formula  symmetry  case  theory  remark  result
(010)-oriented BaCu$_2$P$_4$ surface  Fddd, no. 70  7.5 Å film  r²SCAN  -  surface formation energy 0.8 J m-2
Cs$_2$CuAgCrTe$_4$  Cm, no. 8  -  AM05  doubtful: it includes the strain energy of another functional's geometry  E$_f$ -0.4 eV per atom